Calculated properties

Y2RuCoSi2 in #115 by HSE -> N(E) within ~0.4 eV of E_F 0.376 states/eV per atom
indium niobate (InNbO4) in #13, In-site Bi, 1 of 4 replaced by HSE -> computed largest gap near E_F 3.724 eV, computed gap between the highest occupied and lowest unoccupied levels 3.724 eV
VPd3 in #194 by optB86b-vdW -> N(E) within ~0.4 eV of E_F 0.960 states/eV per atom, degree of spin polarisation around E_F 48.49 %, largest atomic spin magnetic moment 0.997 μ_B
NbW3Se6Te2 in #156, neutral W-on-Te antisite defect (site 2 of 2), 36-atom supercell, referenced to the pure elements by rev-vdW-DF2 (remark: doubtful: it includes the strain energy of another functional's geometry) -> formation energy 3.64 eV
(010) TaNbNi surface in #70, thickness t = 6.3 Å by r²SCAN -> N(E) within ~0.2 eV of E_F 1.129 states/eV per atom
(0001) Pt2Cu surface in #194, thickness t = 13.2 Å by HSE (remark: doubtful) -> N(E) within ~0.2 eV of E_F 0.608 states/eV per atom
YRhAu2 in #123, neutral Y vacancy, 32-atom supercell, referenced to the pure elements by GGA-PBEsol -> formation energy 4.16 eV
La2AsSe in #59, neutral Se vacancy, 32-atom supercell, referenced to the pure elements by HSE (remark: doubtful: it includes the strain energy of another functional's geometry) -> formation energy 4.87 eV
GeSb2Te4 in R3m, Ti substituting for Ge, 1 in 7 by vdW-DF-cx -> total magnetization of the cell 1.924 μ_B, largest atomic spin magnetic moment 1.111 μ_B
ScIn2AlO6 in #12, O-site N (3-fold site), 1 of 24 replaced by GGA-PBEsol -> ΔE_sub 4.70 eV
(110) double perovskite Ba2CaTeO6 surface, thickness t = 8.9 Å by PET-OMAD-S+D3(BJ) (machine-learned potential) -> surface energy per unit area 1.48 J m-2
Mg6RhBi2 in P-62m, (10-10) surface, 21.1 Å film by DFT-LDA -> electron work function 3.94 eV